DFT results

a Pca2_1 ZrO2 (001) slab in vacuum (3 cation layers) (polar axis along c, 2 H2O adsorbed on each surface and 1 H⁺ transferred from the positive to the negative surface per 27 Å² cell) was studied in r²SCAN on r²SCAN+rVV10 geometries (remark: not checked against measurements; rough, as the bare film leaves this phase), where its H2O adsorption energy per cell relative to the bare film (negative = favorable) equals -5.470 eV. a Pca2_1 HfO2 (011) slab in vacuum (8 cation layers) (polar axis c, in-plane lattice relaxed, with areas as cut, with 1 × (OH⁻ added on the positive face and H⁺ added on the negative face) per 37 Å² cell) was studied in PBEsol on r²SCAN+rVV10 geometries (remark: not checked against measurements; rough, as the bare film leaves this phase), where its H2O adsorption energy per pair of charges placed on the faces, relative to the clean slab (negative if exothermic) equals 0.472 eV.